formula, system, method, remark, ²H quadrupolar coupling constant (C_Q) [MHz], electric field gradient asymmetry parameter
amorphous InGaZnO4 (cooled at 3 K/ps), "H atom (neighbours Ga at 1.67 Å (which has 3 O), Zn at 1.97 Å (3 O), In at 2.27 Å (4 O); nearest O at 2.70 and 2.80 Å) at an O vacancy holding two H (charge +2; as one H on metal and a hydroxyl; the missing O was bonded to 2 In, 1 Ga and 1 Zn; nearest metals Ga at 1.9 Å, Zn at 2.1 Å, In at 2.3 Å, In at 2.5 Å and Zn at 3.3 Å)", HSE06 on r2SCAN geometries, "such values missed their lab check, which had only other elements; a learned potential made the glass", 0.052, 0.36